1. Cu2 Ge4 Ti1 W1 (#99): AM05 (remark: doubtful: it includes the strain energy of another functional's geometry) enthalpy of formation -0.17 eV/atom
2. Ni2CoGa (F-43m): RPA@PBEsol (remark: doubtful: it includes the strain energy of another functional's geometry) enthalpy of formation -0.18 eV/atom
3. Hg5 S3 Se1 Te1 (#160): HSE enthalpy of formation -0.24 eV/atom
4. S3 Se3 Sn2 Ti1 (#156): r2SCAN+D3(BJ) enthalpy of formation -0.80 eV/atom
5. Ir1 Rh1 W2 (#65): RPA@r2SCAN enthalpy of formation -0.24 eV/atom
6. Ta2 W7 (#164): MACE-MPA-0 (machine-learned potential) enthalpy of formation -0.08 eV/atom
7. S5 Se1 Ti3 (#157): HSE06+D3(BJ) enthalpy of formation -1.54 eV/atom
8. Ag1 C2 K1 (#123): r²SCAN enthalpy of formation 0.25 eV/atom
9. Y3ScIr4 (P4/mmm): PET-OMat-S (machine-learned potential) enthalpy of formation -0.84 eV/atom
10. CsKMgSe2 (I-4m2): GGA-PBEsol enthalpy of formation -0.95 eV/atom
11. CdZn3Se3Te (P3m1): GGA-PBEsol enthalpy of formation -0.55 eV/atom
12. Ag2 Cl3 Cs1 (#71): MS1 enthalpy of formation -1.00 eV/atom
13. Ba1 Ga2 La1 Zn2 (#164): SevenNet-l3i5 (machine-learned potential) enthalpy of formation -0.49 eV/atom
14. Cu4Si (I4/m): optB88-vdW enthalpy of formation 0.00 eV/atom
15. MgZnSi2P4 (I-4): PET-MAD-S 1.6+D3(BJ) (machine-learned potential) enthalpy of formation -0.45 eV/atom
16. Ag1 Ge1 P1 (#160): RPA@r2SCAN enthalpy of formation 0.04 eV/atom